| compound | space group | case | functional | remark | result | experiment |
|---|---|---|---|---|---|---|
| Hf3CoGe2 | Pnma | (001) surface, 10.3 Å film | DFT-PBEsol | - | work function 4.25 eV | - |
| Y2Au2Bi | P4/mbm | - | PET-OMat-S (machine-learned potential) | - | volume 24.8 Å³/atom | - |
| TaRuCoZn | F-43m | (110) surface, 8.5 Å film | DFT (r2SCAN) | - | work function 4.66 eV | - |
| RuPt₁₄Pd | P4/mmm | neutral antisite palladium on the platinum sublattice (site 5 of 5), relative to the pure elements, supercell of 32 atoms | DFT-PBEsol | - | formation energy -0.04 eV | - |
| NaTaN₂ | I4̄2d | (110) facet, 15.0 Å thick film | TASK | - | electron affinity 1.13 eV | - |
| Mg2Pb5S5Se2 | Cm | neutral S vacancy (site 3 of 5), 42-atom cell, from the pure elements | hybrid DFT (HSE06) | - | formation energy 2.07 eV | - |
| Cu6BiO8 | Fm-3m | neutral Cu interstitial, 30-atom cell | r2SCAN+D3(BJ) | - | density of states within about 0.4 eV of the Fermi level 0.573 states/eV per atom | - |
| La₂PdGa | P4/mmm | (110) facet, 5.1 Å thick film | PET-OMat-S (machine-learned potential) | - | surface energy 0.64 J/m2 | - |
| V₈O | P4₂/mnm | - | GAM | - | volume 12.7 Å³/atom | - |
| KGeNO | Pca2₁ | (100) facet, 8.6 Å thick film | r2SCAN+rVV10 | - | surface energy 1.06 J/m2 | - |
| BaMg₂AuSi | I4mm | gold-site cadmium, 1 out of 5 | hybrid DFT (HSE06) | - | density of states within about 0.4 eV of the Fermi level 0.347 states/eV per atom | - |
| Y₆ZnGeN₈ | P4̄2m | neutral antisite zinc on the yttrium sublattice (site 3 of 3), supercell size: 32 atoms | DFT-PBEsol | - | calculated widest gap near the Fermi level 0.404 eV; calculated gap between filled and empty levels 0.000 eV | - |
| Ba₂Pt₃PdZn₄ | P4̄m2 | neutral vacancy on the zinc sublattice (site 3 of 3), relative to the pure elements, supercell of 30 atoms | OFR2 | doubtful: it includes the strain energy of another functional's geometry | formation energy 1.31 eV | - |
| MnNi₃ | I4/mmm | (100) facet, 3.5 Å thick film | vdW-DF2 | not the ground state | density of states within about 0.2 eV of the Fermi level 1.218 states/eV per atom; spin polarisation near the Fermi level -63.60 %; largest spin moment on one atom 3.968 μB | - |
| TlCdInBr6 | P312 | (11-20) surface, 14.0 Å film | HISS | - | ionization energy 8.14 eV | - |
| Hf4Ni4Si5Ge3 | Cm | - | PET-OMat-S (machine-learned potential) | - | transverse speed of sound in a polycrystal 2.193 km/s; elastic Debye temperature 298.0 K | - |
| UWB₄ | Cmmm | uranium-site strontium, 1 out of 4 | hybrid DFT (HSE06) | - | density of states within about 0.4 eV of the Fermi level 0.205 states/eV per atom; spin polarisation near the Fermi level 6.91 %; largest spin moment on one atom 1.645 μB | - |
| LaSF | P-6m2 | (11-20) surface, 12.3 Å film | DFT (r2SCAN) | - | electron affinity 3.05 eV | - |
| Ti₃Ru₃Ni₂Al₂ | Amm2 | (010) facet, 4.1 Å thick film | hybrid DFT (HSE06) | - | work function 4.31 eV | - |
| Po | Pm-3m | - | DFT (r2SCAN) | - | lattice constant a 3.337 Å; density 9.343 g/cm³; mean distance to the nearest neighbour 3.337 Å; shortest distance between two atoms 3.337 Å | a = 3.345 Å (α, cubic, 283 K), density 9.32 g/cm³ (α (cubic)) |
| Ca₃Au₄Zn₂In₂ | P3̄m1 | neutral antisite indium on the gold sublattice (8-fold site), supercell size: 33 atoms | AM05 | - | density of states within about 0.4 eV of the Fermi level 0.473 states/eV per atom | - |
| barite-type TlO₄Cl | - | (001) facet, 11.2 Å thick film | DFT (r2SCAN) | - | ionization energy 7.68 eV | - |
| orthorhombic iron disilicide | - | silicon-site bismuth (site 1 of 2), 1 out of 16 | DFT (r2SCAN) | - | net spin moment of the cell 1 μB; largest spin moment on one atom 0.513 μB | - |
| IrPdCuGa | F-43m | (110) surface, 4.2 Å film | r2SCAN+SOC | doubtful: it includes the strain energy of another functional's geometry | surface energy 1.71 J/m2 | - |